Simulation summary

- Al3B5N8 (P3m1), at 3 GPa: LDA density of states N(E) averaged over approximately EF ± 0.4 eV 0.178 states/eV per atom
- C36 TaCo₂ (P6₃/mmc): PBEsol density of states N(E) averaged over approximately EF ± 0.4 eV 1.370 states/eV per atom, spin polarization near the Fermi level -6.47 %, largest local spin magnetic moment μ_spin 0.216 Bohr magnetons
- Ta₄NbCr₃C₄ (Pm), +1.8% shear, axes [001] and [010]: rev-vdW-DF2 density of states N(E) averaged over approximately EF ± 0.4 eV 0.568 states/eV per atom
- Ti₁₂In₂TlSn (P6̄m2): LDA density of states N(E) averaged over approximately EF ± 0.4 eV 1.220 states/eV per atom
- ditungsten carbide (W₂C) (Pbcn): PBE density of states N(E) averaged over approximately EF ± 0.4 eV 0.475 states/eV per atom
- ordered Hf₀.₃₇₅Ti₀.₆₂₅Si (Pmm2): WC density of states N(E) averaged over approximately EF ± 0.4 eV 0.534 states/eV per atom
- ordered PtGe₀.₂₅Si₀.₇₅ (P2₁): r2SCAN density of states N(E) averaged over approximately EF ± 0.4 eV 0.254 states/eV per atom
- ZnFeGa₄O₈ (F4̄3m), at 9 gigapascals: revTPSS (remark: doubtful) density of states N(E) averaged over approximately EF ± 0.4 eV 0.199 states/eV per atom, spin polarization near the Fermi level -95.79 %